{"formula": "CoPd₂IrGe₈", "sg": "C2, #5", "xc": "r²SCAN", "formation energy from the elements [eV/atom]": -0.14}